Calculations on InCd2AgS4 (space group I-42m, tetragonal) with DFT-PBEsol (remark: doubtful) yield a total (electronic + ionic) dielectric constant of 10.7.